Simulation summary

amorphous ternary oxide containing indium and gallium in a mole ratio of 1 to 1, O atom (bonded to 3 In at 2.03 to 2.11 Å), pristine structure from quench run 4 by LAK on r2SCAN geometries (remark: such values missed their lab check; a learned potential made the glass) → C_Q(¹⁷O) 5.08 MHz
amorphous-phase InGaZnO4, O atom (bonded to 1 In, 1 Ga and 2 Zn; 2.83 Å from the defect) at an O vacancy holding two H (charge +2; as one H on metal and a hydroxyl; the missing O was bonded to 3 In and 1 Zn; nearest metals In at 2.0 Å, In at 2.3 Å, In at 2.4 Å, Zn at 2.4 Å and Zn at 3.0 Å) by HSE06 on r2SCAN geometries (remark: such values missed their lab check; a learned potential made the glass) → C_Q(¹⁷O) 4.28 MHz
amorphous In-Ga-Zn-O (In:Ga:Zn = 2:2:1), O atom (bonded to 1 In and 2 Ga at 1.79 to 2.20 Å), pristine structure from quench run 1 by r2SCAN with semicore states (remark: such values missed their lab check; a learned potential made the glass) → C_Q(¹⁷O) 4.98 MHz
amorphous In-Ga-Zn-O (In:Ga:Zn = 2:1:1), O atom (bonded to 1 In and 3 Zn; 3.52 Å from the defect) at an O vacancy holding two H (charge +2; as one H on metal and a hydroxyl; the missing O was bonded to 3 In and 1 Zn; nearest metals Zn at 1.8 Å, In at 2.1 Å, In at 2.4 Å, In at 2.4 Å and Ga at 3.8 Å) by LAK on r2SCAN geometries (remark: such values missed their lab check; a learned potential made the glass) → C_Q(¹⁷O) 3.52 MHz
amorphous In-Ga-Zn-O (In:Ga:Zn = 1:1:4), O atom (bonded to 1 Ga and 3 Zn; 3.11 Å from the defect) at an O vacancy holding one H (charge +1; as H on metal; the missing O was bonded to 1 In, 1 Ga and 1 Zn; nearest metals In at 1.8 Å, Zn at 2.5 Å, Ga at 2.6 Å, In at 3.2 Å and Zn at 3.4 Å) by r²SCAN (remark: such values missed their lab check; a learned potential made the glass) → C_Q(¹⁷O) -2.29 MHz, asymmetry parameter of the nuclear quadrupole interaction 0.49
amorphous In-Ga oxide (In:Ga = 1:5), O atom (bonded to 3 Ga; 2.55 Å from the defect) at interstitial H (charge -1; as a hydroxyl; nearest metals Ga at 2.3 Å, Ga at 2.4 Å, In at 2.6 Å, Ga at 2.8 Å and Ga at 3.0 Å) by r²SCAN (remark: such values missed their lab check; a learned potential made the glass; metals trap two of the electrons, and in HSE06 such forms are almost never as stable as charge +1) → C_Q(¹⁷O) 4.99 MHz, asymmetry parameter of the nuclear quadrupole interaction 0.18
amorphous In-Zn oxide (In:Zn = 5:1), O atom (bonded to 3 In; 3.81 Å from the defect) at interstitial H (charge +1; as a hydroxyl; nearest metals In at 2.5 Å, In at 2.6 Å, In at 2.7 Å, In at 2.9 Å and In at 3.0 Å) by HSE06 on r2SCAN geometries (remark: such values missed their lab check; a learned potential made the glass) → C_Q(¹⁷O) 4.30 MHz
amorphous-phase In2O3, O atom (bonded to 4 In; 2.62 Å from the defect) at interstitial H (charge -1; as H on metal; nearest metals In at 1.9 Å, In at 2.0 Å, In at 2.8 Å, In at 2.8 Å and In at 3.1 Å) by r²SCAN (remark: such values missed their lab check; a learned potential made the glass; usually not the lowest form at this charge; includes a lasting rearrangement of the glass) → C_Q(¹⁷O) -2.25 MHz, asymmetry parameter of the nuclear quadrupole interaction 0.23
amorphous ternary oxide containing indium and zinc in a mole ratio of 2 to 1, O atom (bonded to 2 In and 1 Zn; 3.32 Å from the defect) at an O vacancy holding one H (charge -1; as H on metal; the missing O was bonded to 3 In; nearest metals In at 2.0 Å, In at 2.0 Å, In at 2.2 Å, In at 3.3 Å and In at 3.8 Å) by LAK on r2SCAN geometries (remark: such values missed their lab check; a learned potential made the glass; the structure isn't a minimum in HSE06; it may ionize in a larger cell; metals trap two of the electrons, and in HSE06 such forms are almost never as stable as charge +1; includes a lasting rearrangement of the glass) → C_Q(¹⁷O) 3.66 MHz
amorphous In-Ga-Zn oxide (In:Ga:Zn = 1:3:6), O atom (bonded to 1 Ga and 3 Zn at 1.92 to 2.04 Å), defect-free, quenched sample 1 by LAK on r2SCAN geometries (remark: such values missed their lab check; a learned potential made the glass) → C_Q(¹⁷O) -2.54 MHz
amorphous ternary oxide containing indium and zinc in a mole ratio of 1 to 3, O atom (bonded to 3 In and 1 Zn at 2.16 to 2.28 Å), pristine structure from quench run 4 by r²SCAN (remark: such values missed their lab check; a learned potential made the glass) → C_Q(¹⁷O) -2.41 MHz, asymmetry parameter of the nuclear quadrupole interaction 0.11
amorphous In-Ga-Zn-O (In:Ga:Zn = 1:3:2), O atom (bonded to 1 In, 1 Ga and 1 Zn; 3.51 Å from the defect) at interstitial H (charge +1; as a hydroxyl; nearest metals Ga at 2.5 Å, Ga at 2.6 Å, In at 2.9 Å, In at 3.3 Å and Zn at 3.5 Å) by HSE06 on r2SCAN geometries (remark: such values missed their lab check; a learned potential made the glass) → C_Q(¹⁷O) 4.83 MHz
amorphous ternary oxide containing gallium and zinc in a mole ratio of 1 to 1, O atom (bonded to 1 Ga and 3 Zn; 3.03 Å from the defect) at an O vacancy holding two H (charge 0; as two H on metals; the missing O was bonded to 2 Ga and 2 Zn; nearest metals Ga at 1.9 Å, Zn at 2.3 Å, Zn at 2.7 Å, Zn at 3.0 Å and Ga at 3.0 Å) by LAK on r2SCAN geometries (remark: such values missed their lab check; a learned potential made the glass) → C_Q(¹⁷O) 1.87 MHz
amorphous In-Ga-Zn-O (In:Ga:Zn = 3:1:2), O atom (bonded to 3 In; 3.39 Å from the defect) at an O vacancy holding one H (charge -1; as H on metal; the missing O was bonded to 4 In; nearest metals In at 1.9 Å, In at 2.0 Å, In at 2.3 Å, In at 2.3 Å and Ga at 3.5 Å) by HSE06 on r2SCAN geometries (remark: such values missed their lab check; a learned potential made the glass; metals trap two of the electrons, and in HSE06 such forms are almost never as stable as charge +1) → C_Q(¹⁷O) 6.18 MHz
amorphous-phase Ga2O3, O atom (bonded to 3 Ga; 3.35 Å from the defect) at interstitial H (charge -1; as a hydroxyl; nearest metals Ga at 2.2 Å, Ga at 2.7 Å, Ga at 3.0 Å, Ga at 3.2 Å and Ga at 3.3 Å) by HSE06 on r2SCAN geometries (remark: such values missed their lab check; a learned potential made the glass; metals trap two of the electrons, and in HSE06 such forms are almost never as stable as charge +1; includes a lasting rearrangement of the glass) → C_Q(¹⁷O) 4.94 MHz
amorphous ternary oxide containing indium and zinc in a mole ratio of 1 to 1, O atom (bonded to 1 In and 3 Zn; to 2 In and 3 Zn without the defect; 2.41 Å from the defect) at an O vacancy (charge +2; the missing O was bonded to 2 In and 2 Zn; nearest metals Zn at 2.1 Å, In at 2.3 Å, In at 2.5 Å, Zn at 3.0 Å and Zn at 3.1 Å) by LAK on r2SCAN geometries (remark: such values missed their lab check; a learned potential made the glass; the sign means little, as η is near 1) → C_Q(¹⁷O) -1.20 MHz
amorphous In-Ga-Zn-O (In:Ga:Zn = 2:1:2), O atom (bonded to 2 In and 1 Ga; 3.42 Å from the defect) at an O vacancy holding one H (charge +1; as H on metal; the missing O was bonded to 1 In, 1 Ga and 1 Zn; nearest metals Ga at 1.8 Å, Zn at 1.9 Å, In at 2.2 Å, In at 3.5 Å and Ga at 3.5 Å) by HSE06 on r2SCAN geometries (remark: such values missed their lab check; a learned potential made the glass) → C_Q(¹⁷O) 5.84 MHz
amorphous In-Ga-Zn oxide (In:Ga:Zn = 1:2:1), O atom (bonded to 1 In and 2 Ga; 3.51 Å from the defect) at an O vacancy holding one H (charge -1; as H on metal; the missing O was bonded to 3 In and 1 Ga; nearest metals Ga at 2.3 Å, In at 2.3 Å, In at 2.4 Å, In at 2.5 Å and Zn at 3.1 Å) by HSE06 on r2SCAN geometries (remark: such values missed their lab check; a learned potential made the glass; it may ionize in a larger cell; metals trap two of the electrons, and in HSE06 such forms are almost never as stable as charge +1; includes a lasting rearrangement of the glass) → C_Q(¹⁷O) 4.53 MHz
amorphous In-Ga-Zn-O (In:Ga:Zn = 3:1:1), O atom (bonded to 2 In and 1 Zn at 1.96 to 2.23 Å), pristine structure from quench run 3 by r²SCAN (remark: such values missed their lab check; a learned potential made the glass; the sign means little, as η is near 1) → C_Q(¹⁷O) 5.00 MHz, asymmetry parameter of the nuclear quadrupole interaction 1
amorphous In-Ga-Zn-O (In:Ga:Zn = 4:2:3), O atom (bonded to 2 In and 2 Ga; 3.22 Å from the defect) at an O vacancy (charge 0; the missing O was bonded to 2 In and 1 Ga; nearest metals Ga at 1.4 Å, In at 1.8 Å, In at 2.3 Å, Zn at 2.7 Å and Zn at 3.4 Å) by LAK on r2SCAN geometries (remark: such values missed their lab check; a learned potential made the glass) → C_Q(¹⁷O) 4.26 MHz
amorphous ternary oxide containing indium and gallium in a mole ratio of 3 to 1, O atom (bonded to 4 In; 3.75 Å from the defect) at an O vacancy (charge 0; the missing O was bonded to 3 In and 1 Ga; nearest metals Ga at 1.5 Å, In at 1.8 Å, In at 2.4 Å, In at 3.3 Å and Ga at 3.3 Å) by LAK on r2SCAN geometries (remark: such values missed their lab check; a learned potential made the glass) → C_Q(¹⁷O) -1.56 MHz